Simulation summary

TlZnI3 (No. 12); r2SCAN (remark: doubtful: it includes the strain energy of another functional's geometry); formation energy per atom: -0.8 eV atom⁻¹
Mg2Y3 (No. 123); PET-MAD-S 1.6 (machine-learned potential); formation energy per atom: -0.1 eV atom⁻¹
YScOS2 (P4/nmm); MS0; formation energy per atom: -2.7 eV atom⁻¹
magnesium hexafluorogermanate (No. 163); LDA (remark: doubtful: it includes the strain energy of another functional's geometry); formation energy per atom: -3.1 eV atom⁻¹
Ag2MgSiTe4 (No. 82); PBEsol; formation energy per atom: -0.2 eV atom⁻¹
SrIn2As2 (No. 166); r2SCAN; formation energy per atom: -0.8 eV atom⁻¹
Pb4Hf3RuO12 (P4/mmm); SevenNet-0 (machine-learned potential); formation energy per atom: -2.2 eV atom⁻¹
ordered Mg0.25Cd0.25Zn0.5O (No. 6); r2SCAN (remark: doubtful: it includes the strain energy of another functional's geometry); formation energy per atom: -1.8 eV atom⁻¹
Fe3Pb (No. 194); MS-PBEl (remark: doubtful: it includes the strain energy of another functional's geometry); formation energy per atom: 0.2 eV atom⁻¹
Rh4NiAgZn6 (No. 139); PBEsol; formation energy per atom: -0.3 eV atom⁻¹
K2CaPbI6 (No. 225); r2SCAN+D3(BJ) (remark: doubtful: it includes the strain energy of another functional's geometry); formation energy per atom: -1.6 eV atom⁻¹
YScAl4 (Pmma); PBEsol; formation energy per atom: -0.5 eV atom⁻¹
Li2BeSi (F-43m); r2SCAN; formation energy per atom: -0.2 eV atom⁻¹
C12H4N2Te2 (No. 2); vdW-DF-cx (remark: doubtful: it includes the strain energy of another functional's geometry); formation energy per atom: 0.5 eV atom⁻¹
CdGa2 (I4/mmm); r2SCAN; formation energy per atom: 0.1 eV atom⁻¹
IrCo2Ni (I4/mmm); PBEsol; formation energy per atom: 0.0 eV atom⁻¹
K4Cd4As2BiSb (No. 107); r2SCAN+SOC; formation energy per atom: -0.5 eV atom⁻¹
Ca5Ga4Sn (No. 123); LDA (remark: doubtful: it includes the strain energy of another functional's geometry); formation energy per atom: -0.5 eV atom⁻¹
Sr4CaCd (No. 123); PET-OMAD-S (machine-learned potential); formation energy per atom: -0.1 eV atom⁻¹
Y6ScAlN8 (P2/m); LDA (remark: doubtful: it includes the strain energy of another functional's geometry); formation energy per atom: -1.9 eV atom⁻¹
VW2 (No. 11); PET-OMat-S (machine-learned potential); formation energy per atom: -0.1 eV atom⁻¹
La2Ir3CuTl4 (P-4m2); HSE06; formation energy per atom: -0.1 eV atom⁻¹
VMn2 (Fd-3m); MS2; formation energy per atom: 0.0 eV atom⁻¹
HfMo2Se2Te4 (P3m1); LDA (remark: doubtful: it includes the strain energy of another functional's geometry); formation energy per atom: -0.5 eV atom⁻¹
LiOsAs2O6 (No. 146); PBEsol; formation energy per atom: -1.2 eV atom⁻¹
CaBAsO5 (No. 152); r2SCAN; formation energy per atom: -2.4 eV atom⁻¹
ordered Ga0.4Al0.6P0.2As0.8 (No. 44); MACE-MPA-0 (machine-learned potential); formation energy per atom: -0.5 eV atom⁻¹
BaSn2O5 (No. 12); PBEsol; formation energy per atom: -2.0 eV atom⁻¹
ordered In0.25Al0.75As0.25Sb0.75 (No. 38); r2SCAN; formation energy per atom: -0.3 eV atom⁻¹
Hf4Ir3RhPt4Zn4 (No. 215); PBEsol; formation energy per atom: -0.8 eV atom⁻¹
AlSi4Mo5 (No. 123); r2SCAN; formation energy per atom: 0.0 eV atom⁻¹
MgSnPSb (No. 24); TPSS; formation energy per atom: -0.2 eV atom⁻¹